Computed values

Formula; Space group; Case; Functional; Remark; Defect formation energy [eV]
BaPtSb; P-6m2; neutral Sb_i, 24-atom simulation cell, with respect to the elemental phases; GGA-PBE; -; 1.45
antifluorite Mg2Ge; Fm-3m; neutral Ge-on-Mg antisite, 24-atom cell, Ge-rich; GGA-PBEsol; -; 0.72
SnGe5Si2; P3m1; neutral Vac_Ge (site 4 of 5), 32-atom simulation cell, with respect to the elemental phases; GGA-PBE; -; 2.06
KAgTe; P4/nmm; neutral Te_Ag, 24-atom simulation cell, with respect to the elemental phases; r²SCAN; doubtful: it includes the strain energy of another functional's geometry; 1.93
Al2PAs; P-4m2; neutral O_i, 32-atom simulation cell, with respect to the elemental phases; PBE+D3; doubtful: it includes the strain energy of another functional's geometry; -1.69
PtNiSi2; Pmc21; neutral Si_Ni, 32-atom simulation cell, with respect to the elemental phases; SevenNet-0 (machine-learned potential); -; 1.94
Hf3S2Se2Te2; -; neutral Vac_Hf (next to 1 S, 3 Se and 2 Te) in a sheet, 27-atom simulation cell, with respect to the elemental phases; PET-OMat-S (machine-learned potential); -; 5.48
La2Y2Lu2O9; P3m1; neutral Vac_O (next to 1 Lu and 3 Y), 45-atom simulation cell, with respect to the elemental phases; GGA-PBE; -; 6.38
Cu2SnBi; P-6m2; neutral Bi_Sn, 32-atom simulation cell, with respect to the elemental phases; PET-MAD-S 1.6 (machine-learned potential); -; 0.23
Ti3Sn; Pm-3m; neutral Vac_Ti, Sn-rich case, periodic cell with 32 atoms; r²SCAN; -; 1.26
Ta3CN2; P-6m2; neutral Vac_N, 24-atom simulation cell, with respect to the elemental phases; revPBE; doubtful: it includes the strain energy of another functional's geometry; 3.89
Sn3PtSe8; P-3m1; neutral Sn_i, 36-atom simulation cell, with respect to the elemental phases; GGA-PBE; doubtful: it includes the strain energy of another functional's geometry; 0.50